Task: estimate the DFT-r2SCAN result for Ru$_2$RhGa$_3$ (Cmmm).
Answer: unscreened plasma energy of the conduction electrons 6.01 eV, lowest bare plasma energy over all polarisations 5.57 eV, energy of the lowest plasmon mode 19.70 eV, solar absorptance of an opaque sample 43 %, visible light transmittance of a 10 nm film 35 % and hyperbolic bandwidth 0.00 eV

Q: What does r²SCAN+rVV10 give for C$_{18}$H$_{10}$N$_2$O (P$\bar{1}$)?
A: The heat of formation is 0.06 eV atom⁻¹.

Q: What does r²SCAN+U shifted to the HSE06 gap give for Li$_3$Co$_3$(PO$_4$)$_4$ (P1)?
A: The zero-frequency electronic refractive index is 1.89, the optical dielectric constant is 3.56, the refractive index at a wavelength of 589 nm is 2.04, the long-wavelength Δn is 0.088, the 589 nm birefringence is 0.121 and the absorption threshold for vertical transitions at α = 1 μm⁻¹ is 2.51 eV.

Task: estimate the r²SCAN+rVV10 result for GdZnInTe3 (Cmcm).
Answer: per-atom electron population of the occupied Gd(5d) states 2.0, per-atom electron population of the occupied Gd(4f) states 7.1, mean energy of the filled gadolinium 4f states measured from the valence band edge -5.59 eV, per-atom electron population of the occupied Zn(3d) states 10, mean energy of the filled zinc 3d states measured from the valence band edge -7.43 eV and per-atom electron population of the occupied In(5s) states 1.9